First-principles data

With transition-state theory on HSE06-D3(BJ)//r2SCAN+rVV10, we obtain for the reaction O-GeCl3* + H2O → O-GeCl2(OH)* + HCl (co-reactant's ligand exchange; following O-H* + GeCl4 → O-GeCl3* + HCl; the grafted Ge is bonded to one O of the surface) on α-cristobalite SiO2(101) with 4.9 single silanols per nm² (1.63 nm² cell) (remark: r2SCAN+rVV10 missed its lab check on barriers) a log10 of the rate constant of crossing the barrier in s⁻¹ (from the adsorbed state, 300 °C) of 3.8 and a log10 of the rate constant of crossing the barrier in s⁻¹ (from the adsorbed state, 400 °C) of 4.8.
With optB88-vdW//rev-vdW-DF2, we obtain for the reaction 2 Ni(CH2CHCH2)Cp(g) + 7 Al(CH3)3(g) + 17/2 H2(g) → Ni2Al3(s) + 2 Al(CH2CHCH2)(CH3)2(g) + 2 AlCp(g) + 17 CH4(g) (remark: this method missed its lab check, putting depositions too far uphill) an electronic reaction energy of -13.62 eV, a reaction free energy with each gas at 1 bar (200 °C) of -12.71 eV, a reaction free energy with each gas at 1 bar (300 °C) of -12.82 eV and a reaction free energy with each gas at 1 bar (400 °C) of -12.87 eV.
Calculations on a C atom (in C2H6Al; bonded to 3 H and Al; one of 2 alike) of the adsorbed product of the step Si-H* + AlMe3 → Si-AlMe2* + CH4 on Si0.5Ge0.5(100)-(2×1), with one H on each dimer atom (coverage 0.82 per nm²) with r2SCAN on r2SCAN+rVV10 geometries (remark: one random arrangement of the alloy; the product may have lower forms) yield a Bader charge of C (ground state) of -0.77 e, a Bader charge of C (with the core hole, counting its charge) of -1.39 e and an adsorbate's gain of Bader electrons with the core hole (which overstates the charge transfer) of 0.24.
Calculations on K on Al's site in Ta2AlC in P63/mmc with optB86b-vdW on r2SCAN geometries (remark: not checked against measurements) yield a solution energy (against bulk K and bulk Al) of 5.44 eV.